Computed values

* clean copper (111) surface, (tert-butylimido)tris(dimethylamido)tantalum adsorbed on a full inhibitor layer of butanethiol (bound by BuSH → C4H9S* + ½ H2; 6.1 per nm²), less one molecule per cell,, 1.48 nm² cell: transition-state theory on optB88-vdW//r2SCAN+rVV10 (remark: not checked against measurements; with estimated vibrations) log10 of the rate constant of molecular desorption in s⁻¹ (150 °C) 10.0, log10 of the rate constant of molecular desorption in s⁻¹ (250 °C) 11.9, log10 of the rate constant of molecular desorption in s⁻¹ (350 °C) 13.1
* clean tungsten (110) surface, MoF6 adsorbed on a full inhibitor layer of butanal (bound by butanal → C4H7O* + ½ H2; 4.0 per nm²), 1.48 nm² cell, gas at 10 Pa: transition-state theory on optB88-vdW//r2SCAN+rVV10 (remark: not checked against measurements; the adsorbed precursor is ionized, so this holds only at about one per cell; with estimated vibrations) log10 of the equilibrium fractional coverage by the intact molecule, ignoring reactions (400 °C) -3.7
* bare TiN(100) slab, reaction RuO4 → RuO4* (between the inhibitors) at a full inhibitor layer of 1-hexyne (bound by BuCCH → C6H9* + ½ H2; 5.6 per nm²), 1.78 nm² cell, gas at 10 Pa: transition-state theory on r2SCAN+rVV10 (remark: not checked against measurements; from a constrained structure, not a true saddle; its electronic state is in doubt; the adsorbed precursor is ionized, so this holds only at about one per cell; the inhibitors move aside, over an unknown barrier; the top may be a constrained point on the way into the layer; with estimated vibrations) log10 of the prefactor of the reaction from the adsorbed state in s⁻¹ (250 °C) 12.1, log10 of the rate constant of the reaction from the adsorbed state in s⁻¹ (250 °C) 10.4
* amorphous SiO$_2$ surface bearing 4.1 OH groups per nm², reaction O-[C10H23Si]* + MoCl5 → O-MoCl4* + [C10H23Si]Cl at a full inhibitor layer of (dimethylamino)dimethyl(octyl)silane (bound by SiMe2(nOct)(NMe2) + H* → SiC10H23* + C2H7N; 2.8 per nm²), 1.45 nm² cell: optB88-vdW//r2SCAN+rVV10 (remark: not checked against measurements; one patch of a glass that a learned potential made; the slab has a lower form) transition-state energy (relative to the separated reactants) 1.60 eV, activation barrier (from the adsorbed state) 2.74 eV, reaction energy (from the separated reactants to the adsorbed products) 0.66 eV, reaction energy (from the separated reactants to the separated products) 0.92 eV
* amorphous HfO$_2$ surface bearing 6.7 OH groups per nm², reaction O-[C8H11O2Si]* + HfCp(NMe2)3 → O-Hf(C5H5)(NMe2)2* + [C8H11O2Si]NMe2* (HfCp(NMe2)3 = (cyclopentadienyl)tris(dimethylamido)hafnium) at a full inhibitor layer of trimethoxy(phenyl)silane (bound by SiPh(OMe)3 + H* → SiC8H11O2* + CH4O; 2.5 per nm²), less one molecule per cell,, 1.19 nm² cell, gas at 10 Pa: transition-state theory on r2SCAN+rVV10 (remark: not checked against measurements; an unconfirmed saddle; one patch of a glass that a learned potential made; other bonds change too; the reference layer relaxed to a lower form; with estimated vibrations) log10 of the prefactor of the reaction from the adsorbed state in s⁻¹ (250 °C) 10.7, log10 of the rate constant of the reaction from the adsorbed state in s⁻¹ (250 °C) -8.9
* clean ruthenium (0001) surface, reaction AlH3(NMe3) → AlH2(NMe3)* + H* (AlH3(NMe3) = trihydrido(trimethylamine)aluminium) at a full inhibitor layer of butanethiol (bound by BuSH → C4H9S* + ½ H2; 5.7 per nm²), less one molecule per cell,, 1.57 nm² cell: rev-vdW-DF2//r2SCAN+rVV10 (remark: not checked against measurements; from a constrained structure, not a true saddle; other bonds change too; the top may be a constrained point on the way into the layer) transition-state energy (relative to the separated reactants) 0.02 eV, shift of the transition-state energy by the inhibitor (inhibited less uninhibited surface, each at its best site) 4.01 eV